Calculated properties

## ZnTe (space group F-43m), vacancy on Te's site, charge +2, no free-carrier scattering
HSE06 (partly with r2SCAN force constants) + T-matrix and Boltzmann transport results
remark: the same calculation in r2SCAN missed its lab check on dopants that give free carriers; the defect's scattering is probably a little low; a lower structure may have been missed; this charge state may not be the stable one
defect density required to reduce the lattice thermal conductivity by 10% at 300 K: 3.4e+18 cm⁻³
defect density required to reduce the lattice thermal conductivity by 50% at 300 K: 4.4e+19 cm⁻³

## OH-terminated α-cristobalite SiO2(101) with 4.9 OH nm⁻² as single silanols, reaction O-Ti(OMe)3* + H2O → O-Ti(OH)(OMe)2* + MeOH (co-reactant's ligand exchange; following O-H* + Ti(OMe)4 → O-Ti(OMe)3* + MeOH; the grafted Ti is bonded to one O and one OH of the surface), computational cell spanning 1.63 nm^2
r2SCAN+rVV10 results
saddle-point distance R(Ti···O) of the bond formed in the reaction: 2.06 Å
H-O distance at the transition state (a bond that the reaction forms, shorter of two): 1.15 Å
H-O distance at the transition state (a bond that the reaction forms, longer of two): 1.42 Å
interatomic O-H distance at the TS for the shorter of two bonds that break: 1.05 Å
interatomic O-H distance at the TS for the longer of two bonds that break: 1.27 Å
saddle-point distance R(Ti···O) of the bond broken in the reaction: 2.08 Å

## As2Se3 in non-crystalline form, reaction As-Se + NH3 → As-NH2 + H-Se of one molecule with one As-Se bond, local geometry of one site picked for low-energy transition and final states: 2.43 Å bond from the attacked As (3 Se ligands) to the leaving Se (bound to 2 As, 91° apart)
transition-state theory on r2SCAN+rVV10 results
remark: not checked against measurements; a learned potential made the glass; no tunnelling or back reaction
base-10 logarithm of the ZPE-inclusive rate prefactor in s⁻¹ at 900 °C: 12.8

## MgZnO2 (Pmc21) with 3.12% of the O sites occupied by F (1.3×10²¹ cm⁻³), ordered alloy, periodic array of neutral dopants, site beside 2 Mg and 2 Zn, at the undoped r2SCAN lattice, site symmetry m, no spin-orbit coupling
TASK on r2SCAN geometries results
remark: the same calculation in HSE06 missed its lab check; another form is close in energy, and other methods may prefer it
computed shift in bandgap energy from the undoped to the doped crystal (host-like band edges): -0.141 eV

## reactant adduct in the vapor-phase protolysis step RhCl3F3 + HCl → RhCl4F2 + HF, multiplicity = 4
ωB97X-D3(BJ) results
Cl–Cl distance (additional bond between the reactants): 2.57 Å
Mayer bond order of the additional Cl–Cl bond between the two reactants: 0.44
net charge of the first reactant fragment from Hirshfeld population analysis: -0.08 e
spin density summed over the first reactant's atoms: 2.36

## amorphous 1:1:4 indium-gallium-zinc oxide, O atom (bonded to 1 In, 1 Ga and 1 Zn at 1.81 to 2.13 Å), quenched structure 5, no defects
HSE06 on r2SCAN geometries results
remark: such values missed their lab check; a learned potential made the glass
nuclear quadrupole coupling constant C_Q of ¹⁷O: 4.98 MHz

## an N dangling bond (backed by three Ga) with added F near the interface of Al2O3 on Al0.25Ga0.75N(0001), 1.2 Å into the Al0.25Ga0.75N from interface 2, the N face, (000-1), of Al0.25Ga0.75N against Al2O3
HSE06 results
remark: one site in one model; the passivant doesn't stay bonded at the defect; the defect moves or rebonds away from this site; its depth differs with its charge; this method missed its lab check
Fermi contact coupling of 14N at the atom carrying the most spin, charge state -1: 34.7 MHz

## 3C-SiC, sulfur substitutional on carbon, +1 charge state with 1 unpaired e⁻
HSE06 results
S self-force constant (same in all directions): 19.6 eV/Å²

## the reaction Ir(CH2CHCH2)* + O* → Ir* + CH2CH(CH2)O* on Ir(100)
harmonic transition-state theory on r2SCAN+rVV10//rev-vdW-DF2 results
remark: the same calculation in rev-vdW-DF2 missed its lab check on barriers; the saddle is only one stage's, and another may be higher; DFT didn't follow the whole path; an earlier saddle may be higher
log10 of the forward reaction rate per site in s⁻¹ at unit coverages and 200 °C: -1.2
log10 of the forward reaction rate per site in s⁻¹ at unit coverages and 300 °C: 1.2
log10 of the forward reaction rate per site in s⁻¹ at unit coverages and 400 °C: 2.9
lg(k_rev/s⁻¹) at 300 °C, site-normalised, unit coverages: 4.8

## amorphous 2:1:2 indium-gallium-zinc oxide, In atom (bonded to 4 O at 2.01 to 2.09 Å), quenched structure 7, no defects
HSE06 on r2SCAN geometries results
remark: such values missed their lab check, which had only other elements; a learned potential made the glass; the sign means little, as η is near 1
¹¹⁵In C_Q: 184 MHz

## sinoite (Si2N2O), defect pair of an oxygen-on-nitrogen antisite defect and an aluminum substitutional on silicon, -1 charge state, S = 1/2, symmetry close to C1
DD-PBE0 on HSE06 geometries results
remark: this charge is never the stable one
N↑ − N↓ summed over all Al atoms: 0.00 electrons
N↑ − N↓ summed over all N atoms: 0.21 electrons
N↑ − N↓ summed over all O atoms: 0.14 electrons
N↑ − N↓ summed over all Si atoms: 0.65 electrons

## MgSiO3 in non-crystalline form, one Ar atom, at one cell's bottleneck, in a ring of 3 Mg, 3 Si and 6 O atoms, centred 2.03 Å from the nearest atom of the undisturbed glass, closest contact Ar to O 2.45 Å, at the transition state
r2SCAN+rVV10 results
remark: a learned potential made the glass; bonds of the glass change; one of the path's saddles is unconfirmed, so the barrier may be too low; a lower path may be missing
guest harm. vib. freq. (highest, glass fixed): 330 cm-1
harmonic wavenumber ν̃ of the 2nd highest guest mode in a rigid glass matrix: 190 cm-1

## gaseous SiH3Me, name: methylsilane
binary-encounter-Bethe (BEB) theory on Hartree-Fock orbitals with an ωB97M-V threshold results
remark: this method missed its lab check
maximum total ionisation cross section by electron impact: 7.31 Å²

## zincite (ZnO), carbon substitutional on oxygen, total spin moment of 0 μB in the +4 charge state and 1 μB in the +3 charge state
HSE06 results
remark: the same atoms are lower as another defect; one charge is never the lowest (negative U); an unsure charge correction; from an extrapolated curve; such values missed their lab check
Franck–Condon shift dFC in charge state +3, from the geometry of charge state +4: 1.13 eV
Huang-Rhys parameter for charge state +3, from the relaxed geometry of charge state +4: 61

## F–Si(100)(2×1) with one Si–F bond per dimer atom, surface Si atom (bonded to F and 2 Si, and to C of the adsorbate; 1.4 Å below the adsorbate-free surface's top heavy atom; one of 2 alike) beside reacted CF2 (inserted into a surface Si-Si bond), surface coverage 0.85 nm⁻²
r2SCAN+rVV10 results
remark: other products may be lower
r(Si-F): 1.60 Å
bonded Si–Si distance: 2.34 Å
substrate–adsorbate bond distance d(Si–C): 1.94 Å

## CH3CCHC* on Rh(100)
r2SCAN+rVV10//rev-vdW-DF2 results
remark: the same calculation in rev-vdW-DF2 missed its lab check
formation energy referenced to gas-phase CH4 and H2: 3.59 eV

## β-Si3N4, defect pair of a silicon-on-nitrogen antisite defect and a hafnium substitutional on silicon, charge -2, spin 1/2, on the N site with 3 Si at a mean 1.74 Å, about C1 symmetry, nucleus: Si with 3 N at 1.78 to 1.83 Å and 1 Si at 2.39 Å, 2.39 Å from the atom with the most spin
r2SCAN on HSE06 geometries results
remark: the isotropic part lacks core polarization
isotropic part of the ²⁹Si hyperfine tensor: 11.0 MHz
A_dip(²⁹Si) (A∥ = A_iso + 2A_dip): -14.4 MHz

## TiSi2 (space group Cmcm), freestanding 2.25 nm thick membrane with (010) surface orientation, made, 16 atomic planes, Si termination top and bottom, bulk-truncated d12(Si–Ti) = 1.99 Å, 300 K, I ∥ [100]
RPBE on rescaled r2SCAN geometries results
remark: not checked against measurements
Sharvin conductance per unit width: 12.8 G₀/nm
ballistic Landauer conductance per cross-sectional area G/A: 0.437 ×10¹⁵ S/m²
area-normalized ballistic conductance relative to bulk: 1.23
relative conductivity σ/σ_bulk (constant-τ approximation, same τ for both): 1.18

## Al (space group Fm-3m), Ru on one Al site paired with F displaced from the center of a second, vacant Al site, 108 atoms in the defect-free supercell
RPBE on rescaled r2SCAN geometries results
remark: the same calculation in r2SCAN missed its lab check on indium's pairs in Cu and Ag; may include binding to the vacancy beside F; may not be converged with the k-mesh
binding energy of the lowest-energy configuration found (positive = attractive): 0.100 eV

## cubic diamond (C), defect pair of substitutional tin and substitutional aluminum, charge +1, atom: Sn with 6 C at 1.95 to 2.37 Å and 1 Al at 2.30 Å, part of the defect
HSE06 ΔSCF on r2SCAN geometries results
remark: such values missed their lab check, which had only other elements; one k-point can split like atoms by about 0.3 eV
Sn 3d XPS chemical shift vs. Sn on the C site (q = 0): 1.20 eV

## amorphous 3:1:1 indium-gallium-zinc oxide, In atom (bonded to 4 O and 1 H; to 5 O without the defect; 1.93 Å from the defect) at an O vacancy holding one H (charge -1; as H on metal; the missing O was bonded to 2 In, 1 Ga and 1 Zn; nearest metals Zn at 2.0 Å, Ga at 2.1 Å, In at 2.3 Å, In at 2.5 Å and In at 3.2 Å)
LAK on r2SCAN geometries results
remark: such values missed their lab check, which had only other elements; a learned potential made the glass; it may ionize in a larger cell; metals trap two of the electrons, and in HSE06 such forms are almost never as stable as charge +1
¹¹⁵In C_Q: -214 MHz

## reaction Ni(PF3)4* → Ni(PF3)3* + PF3* on the Al/Ni termination of NiAl(110) precovered by CH3 at 7.3 per nm², periodic surface cell of 1.64 square nanometres
harmonic transition-state theory on r2SCAN+rVV10//rev-vdW-DF2 results
remark: the same calculation in rev-vdW-DF2 missed its lab check on clean surfaces' barriers; may be too fast, as any rise to the separated fragments isn't counted
log10 of the rate constant of the forward reaction in s⁻¹ at 200 °C: -1.8
log10 of the rate constant of the forward reaction in s⁻¹ at 300 °C: 1.0
log10 of the rate constant of the forward reaction in s⁻¹ at 400 °C: 2.9
log10 of the reactive uptake coefficient at 300 °C, excluding site blocking by the layer: -10.6

## AlN(0001) surface with three F atoms per four surface Al atoms, surface Al atom (bonded to 3 N, and to F of the adsorbate; 1.8 Å below the adsorbate-free surface's top heavy atom; one of 2 alike) beside intact adsorbed WF6, surface coverage 1.00 nm⁻²
r2SCAN+rVV10 results
remark: the slab has an unscreened polarization field; a bond of the surface opens
minimum bond distance r_min(Al–N): 1.85 Å
maximum Al–N bond length: 1.88 Å
substrate–adsorbate bond distance d(Al–F): 1.81 Å

## amorphous 1:3:6 indium-gallium-zinc oxide, Zn atom (neighbours O at 1.93, 1.98 and 2.04 Å; nearest metal Zn at 2.80 Å; 1.58 Å from the defect) at an O vacancy with one H 2.4 Å away (charge 0; as H on metal; the missing O was bonded to 1 Ga and 2 Zn; the metals nearest to the vacant site are Zn at 1.6 Å, Ga at 1.8 Å, Ga at 2.7 Å, Zn at 2.9 Å and Zn at 3.4 Å)
HSE06 on r2SCAN geometries results
remark: not checked against measurements; a learned potential made the glass; the isotropic part lacks core polarization; this form is never the stable one in HSE06
⁶⁷Zn Fermi contact coupling constant: 300 MHz
⁶⁷Zn hyperfine tensor eigenvalue closest to zero: 290 MHz
principal ⁶⁷Zn HFCC (middle in magnitude): 290 MHz
principal ⁶⁷Zn HFCC (largest in magnitude): 320 MHz

## hexagonal La2O3 (space group P-3m1), cobalt substitutional on lanthanum, charge +3, spin 5/2, about Cs symmetry, nucleus: La with 6 O at 2.33 to 2.63 Å, 3.56 Å from the atom with the most spin
PBEsol on HSE06 geometries results
remark: hardly checked against measurements for such a metal; a lower, rearranged state exists; not a gapped ground state in this method; the isotropic part lacks core polarization
isotropic hyperfine constant a_iso of ¹³⁹La: 2.34 MHz
lanthanum-139 axial hyperfine parameter b (with A∥ = a + 2b): 1.91 MHz

## an isolated pair of neutral Sn and Ta atoms, lowest electronic state found, head-on collision, by centre-of-mass energy
scalar-relativistic CCSD(T) results
remark: not checked against measurements; lacks spin-orbit coupling, which matters here; less sure, as one determinant describes the pair poorly
apsis of the collision at 10 eV: 1.772 Å
apsis of the collision at 30 eV: 1.531 Å

## BaZrO3 (perovskite, 8 f.u.) with La-for-Ba substitution (×2) and Ba vacancy (×1), min-energy config. found, stress = 0, SG Pm, axes apc ≤ bpc ≤ cpc
r2SCAN+rVV10 results
remark: not checked against measurements; the cell is polar, so this may be a frozen ferroelectric's response; includes local shifts around the defects
ionic polarization P_ion (nominal charges): 5.5 μC/cm²

## rutile SnO2 (space group P42/mnm), nickel substitutional on tin, total magnetic moment 0 μB for q = 0 and 1 μB for q = -1, metastable configuration at q = -1
HISS results
remark: a lower electronic state was found; such barriers missed their lab check, and real ones can be far lower
non-radiative electron-capture barrier by Marcus theory, starting from charge state 0: 0.57 eV
classical activation energy for hole capture at charge -1, from the CC diagram: 0.08 eV
Marcus activation energy for hole capture by the defect in charge state -1: 0.06 eV

## a single Zr adatom at a close-packed step of Mo(110)
r2SCAN+rVV10 results
remark: this method missed its lab check on metal adatoms; the slab's magnetism may be an artefact
ΔE_ads at the bottom of the step, from the free atom (negative for exothermic adsorption): -6.875 eV

## WC (space group P-6m2), dissolved Pd, rich limits set by the pure elements or spontaneous vacancies, ignoring other compounds
optB86b-vdW on r2SCAN geometries results
remark: the same calculation in r2SCAN missed its lab check; this route is in doubt
activation energy for C-vacancy-mediated diffusion at equilibrium under W-rich conditions, referenced to the most stable site: 8.70 eV
Q (V_C mechanism, equilibrium, C-rich, from the most stable site): 10.18 eV

## gas-phase abstraction Ti(CH3)2Cp2 + Cl → Ti(CH2)(CH3)Cp2 + HCl
PW6B95-D3(BJ)//ωB97X-D3(BJ) results
remark: the same calculation in ωB97M-V missed its lab check on activation energies; the saddle lies below the separated products
activation enthalpy at 298 K relative to the separated reactants on the doublet surface: -64.8 kJ/mol

## As vacancy near the pseudomorphic In0.5Al0.5As/In0.5Ga0.5As(001) interface, 0.7 Å into the In0.5Ga0.5As from interface 1, at a site bonded to 1 Al + 1 Ga + 2 In
TASK results
remark: one site in one model; a metastable level in HSE06; the same calculation in HSE06 missed its lab check
E(+1/0) − EV, with EV of In0.5Ga0.5As: 0.68 eV
E(0/-1) − EV, with EV of In0.5Ga0.5As: 0.71 eV